monoclinic hafnia (P21/c), C–Sn defect pair (CO–SnHf), charge -2, on the O site with 4 Hf at 2.14 to 2.25 Å | r²SCAN (remark: such values missed their lab check, which had only other elements; the frozen core may make Hf's shifts 10 to 20% too large) | initial-state Hf 4f binding-energy shift from the perfect crystal (one atom 2.6 Å from the defect's centre): -1.03 eV | initial-state Hf 4f binding-energy shift from the perfect crystal (one atom 2.8 Å from the defect's centre): -1.09 eV | initial-state Hf 4f binding-energy shift from the perfect crystal (one atom 2.9 Å from the defect's centre): -0.85 eV | initial-state Hf 4f binding-energy shift from the perfect crystal (one atom 3.5 Å from the defect's centre): -0.51 eV